Calculated properties

Co2PtCu (No. 10) / EAM (force field) / compression modulus: 181 GPa
Ti2CuRuNi2Al2 (No. 99), 1/1 SL / PET-OMat-S (machine-learned potential) / compression modulus: 156 GPa
Y2Ir2MgAl (No. 51), 1/1 SL / SevenNet-0 (machine-learned potential) / compression modulus: 110 GPa
Mn2CuCoSn2 (No. 187) / PET-OMat-S (machine-learned potential) / compression modulus: 95 GPa
ordered KSn0.5Ge0.5Sb (No. 156), 1/1 SL / LDA / compression modulus: 28 GPa
ordered AlP0.75As0.25 (No. 38) / PET-OMat-S (machine-learned potential) / compression modulus: 79 GPa
BeBrCl (Ima2), 1 + 1 superlattice / r²SCAN+rVV10 / compression modulus: 13 GPa
Ti2NbVSi3Pd (Pmmm), 2 + 2 superlattice / PET-OMAD-S (machine-learned potential) / compression modulus: 165 GPa
Cs2CdPbBr6 (P4/mmm), 1 + 1 superlattice / PBEsol+D3 / compression modulus: 34 GPa
NiAgCu2 (No. 123) / SevenNet-0 (machine-learned potential) / compression modulus: 136 GPa
V6NiSi (No. 200), 1/1 SL / MACE-MPA-0 (machine-learned potential) / compression modulus: 164 GPa
LiCuClBr (No. 6), 1/1 SL / PET-OMat-S (machine-learned potential) / compression modulus: 32 GPa
ZrMoN2 (No. 187) / PET-MAD-S 1.6 (machine-learned potential) / compression modulus: 224 GPa
ordered Ta2Mo0.5W0.5Co (No. 129), 2/2 SL / MACE-MPA-0 (machine-learned potential) / compression modulus: 246 GPa
ordered Hf0.5Zr0.5WN2 (No. 164), 1/1 SL / SevenNet-0 (machine-learned potential) / compression modulus: 385 GPa
HgZnSiSe2S2 (No. 5), 1/1 SL / PET-OMAD-S (machine-learned potential) / compression modulus: 40 GPa
ordered Hg0.5Zn0.5S0.5Te0.5 (No. 156) / Stillinger-Weber (force field) / compression modulus: 65 GPa
In2Al2SbAs2P (Pmm2), 1 + 1 superlattice / SevenNet-0 (machine-learned potential) / compression modulus: 55 GPa
ordered In0.5Ga0.5Sb (No. 115), 2/2 SL / PET-OMat-S (machine-learned potential) / compression modulus: 39 GPa
WGe2 (No. 139) / SevenNet-0 (machine-learned potential) / compression modulus: 166 GPa
TiSnO4 (Cmmm), 1 + 1 superlattice / LDA / compression modulus: 221 GPa
BaLaAl4 (No. 191) / PET-OMAD-S (machine-learned potential) / compression modulus: 40 GPa
ordered Hf0.5Ti0.5Ta0.5Nb0.5N2 (No. 10), 1/1 SL / SevenNet-0 (machine-learned potential) / compression modulus: 279 GPa
HfZrTiSnO8 (No. 3), 1/1 SL / SevenNet-l3i5+D3(BJ) (machine-learned potential) / compression modulus: 174 GPa
cubic BaCl2 / PET-MAD-S 1.6 (machine-learned potential) / compression modulus: 31 GPa; vs lab value: BaCl2 (Pnma): bulk modulus = 47.2 GPa
ordered CaMgAsI0.5Br0.5 (No. 25), 1/1 SL / PET-OMat-S (machine-learned potential) / compression modulus: 23 GPa
ordered AlSb0.5As0.5 (No. 115), 1/1 SL / PBEsol / compression modulus: 58 GPa
Mg3AsP (No. 156), 1/1 SL / PBEsol / compression modulus: 60 GPa
ordered W0.5Mo0.5Se2 (No. 187) / rev-vdW-DF2 / compression modulus: 47 GPa
ordered Mo0.5W0.5GeSi (No. 99), 1/1 SL / SevenNet-l3i5 (machine-learned potential) / compression modulus: 212 GPa
SiGeC6 (P-4m2), 1 + 1 superlattice / GFN1-xTB (tight binding) / compression modulus: 303 GPa
FeW (Pm-3m), 1 + 1 superlattice / PET-OMat-S (machine-learned potential) / compression modulus: 235 GPa